{"formula": "Hf3Ni2Si2Ge2", "sg": "Cm", "xc": "TM", "remark": "doubtful: it includes the strain energy of another functional's geometry", "mixing enthalpy with respect to C2/m Hf3Ni2Si4 and C2/m Hf3Ni2Ge4 [meV atom⁻¹]": 7.516}